Simulation summary

When P-site Sn in GaP (gallium phosphide) (defect charge of -1) is calculated with r2SCAN, the Sn off-centering distance d_off is 0.00 Å. We ran HSE06 on r2SCAN geometries on a hydroxyl's O at interstitial H (charge +1) in amorphous InGaZnO_x (In/Ga/Zn molar ratio 2/2/1) (remark: such values missed their lab check; a learned potential made the glass; some sites include a lasting rearrangement of the glass) and found that its mean absolute ¹⁷O NQCC (C_Q) of 32 oxygen sites is 5.63 MHz, its minimum magnitude of the ¹⁷O quadrupolar coupling constant C_Q over 32 sites is 2.83 MHz, its ¹⁷O NMR quadrupolar coupling magnitude abs(C_Q), highest of 32 sites is 7.39 MHz, its 1σ dispersion in the magnitude of C_Q (e²qQ/h) for ¹⁷O over 32 sites is 0.94 MHz, its size of the quadrupole coupling C_Q of ¹⁷O (mean over the 3 sites where it's bonded to 2 Ga) is 5.89 MHz and its absolute value of C_Q(¹⁷O), averaged over the 3 sites with 1 Ga + 1 Zn coordination is 6.44 MHz.